DFT results

Q: What does HSE06+SOC give for holes in Ca2AlNbO6 (P21/c)?
A: The thermoelectric power (TEP) at 600 K with doping of 1e+18 per cubic centimetre is 859 uV/K, the thermoelectric power (TEP) at 600 K with doping of 1e+19 per cubic centimetre is 661 uV/K, the thermoelectric power (TEP) at 600 K with doping of 1e+20 per cubic centimetre is 462 uV/K and the thermoelectric power (TEP) at 600 K with doping of 1e+21 per cubic centimetre is 266 uV/K.

Task: estimate the r2SCAN result for Zn2Na2Si2O7 (Ama2).
Answer: Fröhlich α (electrons) 2.46, conduction-band polaron binding energy 146 meV, electron-polaron mass m_pol 0.74 m0, Fröhlich coupling constant α for holes 8.13 and mean longitudinal optical phonon energy 57 meV

Q: What does r2SCAN and HSE06 give for Y5Gd3O12 (P1) (remark: signs depend on the cell's orientation)?
A: The piezoelectric matrix element e21 (stress-charge form) is 0.01 C m⁻², the piezoelectric matrix element e22 (stress-charge form) is 0.01 C m⁻², the piezoelectric matrix element e23 (stress-charge form) is 0.00 C m⁻², the piezoelectric matrix element e24 (stress-charge form) is 0.00 C m⁻², the piezoelectric matrix element e25 (stress-charge form) is 0.00 C m⁻² and the piezoelectric matrix element e26 (stress-charge form) is 0.01 C m⁻².

Q: What does r2SCAN+U give for CoZn3O4 (Pmn2_1)?
A: The gravimetric heat capacity at constant volume (298 K) is 0.499 kJ/(kg K).

Q: What does r2SCAN+SOC give for p-type carriers in tungstenite (tungsten(IV) sulfide) (P6_3/mmc) (remark: The undoped crystal's own electrons and holes change the coefficient by 10 μV/K or more up to 10¹⁸ per cm³ at 900 K, and the second set's often at heavier doping and lower temperature too. Those values hang on the gap, and on giving electrons and holes the same relaxation time. r2SCAN usually makes a gap too narrow. HSE06 gives these bands a gap of 1.51 eV)?
A: The thermoelectric power (TEP) at 300 K with doping of 1e+18 per cubic centimetre is 436 uV/K, the thermoelectric power (TEP) at 300 K with doping of 1e+19 per cubic centimetre is 241 uV/K, the thermoelectric power (TEP) at 300 K with doping of 1e+20 per cubic centimetre is 86 uV/K and the thermoelectric power (TEP) at 300 K with doping of 1e+21 per cubic centimetre is 32 uV/K.

Q: What does HSE06+SOC give for MgMo3S4 (P-1)?
A: The n_i at 900 K is 4.5e+15 cm⁻³.

Task: estimate the HSE06+SOC result for conduction electrons in GaCaB3O7 (Cmme).
Answer: maximum power factor divided by relaxation time at 300 K 3.2 ×10¹⁰ W/(m K² s), maximum power factor divided by relaxation time at 600 K 8.6 ×10¹⁰ W/(m K² s) and maximum power factor divided by relaxation time at 900 K 15 ×10¹⁰ W/(m K² s)

Task: estimate the r2SCAN+U result for FeBiBa2O5 (Cmc2_1) (remark: has imaginary modes; without LO-TO splitting).
Answer: highest phonon wavenumber at q = 0 (without LO–TO splitting) 649 cm^-1